Calculated properties

With r2SCAN+rVV10, we obtain for the (001) facet of orthorhombic Y3HgTe2 (Immm, no. 71) an E_surf of 0.90 J/m2.

Calculations on the (111) facet of tetragonal In2SnTe (I-42d, no. 122) with r2SCAN+rVV10 yield an E_surf of 0.56 J/m2.

Calculations on the (11-3) facet of monoclinic La2ZnPdO6 (P2_1/c, no. 14) with DFT-r2SCAN yield an E_surf of 1.34 J/m2.

With DFT-r2SCAN, we obtain for the (110) facet of cubic Mg3ZnSe4 (P-43m, no. 215) an E_surf of 0.51 J/m2.

Calculations on the (010) facet of monoclinic Ag2MgGeS4 (Pc, no. 7) with DFT-r2SCAN yield an E_surf of 0.36 J/m2.

With DFT-r2SCAN, we obtain for the (100) surface of BeTe (Fm-3m) (remark: perhaps lowered by a distortion) an E_surf of 0.04 J/m2.

With DFT-r2SCAN, we obtain for the (11-1) facet of baddeleyite-type ScOF an E_surf of 0.91 J/m2.

With DFT-PBEsol, we obtain for the (100) facet of tetragonal NiGa5 (I4/mcm, no. 140) (without spin polarization) an E_surf of 0.96 J/m2.

With DFT-r2SCAN, we obtain for the (001) facet of tetragonal TiTaN2 (P4/mmm, no. 123) an E_surf of 1.48 J/m2.

With r2SCAN+rVV10, we obtain for the (010) facet of orthorhombic YInSe3 (Cmc2_1, no. 36) an E_surf of 0.13 J/m2.

Calculations on the (10-1) facet of monoclinic HfZrO4 (P2_1/c, no. 14) with r2SCAN+rVV10 yield an E_surf of 1.63 J/m2.

Calculations on the (105) facet of orthorhombic YHf2N2 (Immm, no. 71) with DFT-r2SCAN yield an E_surf of 1.65 J/m2.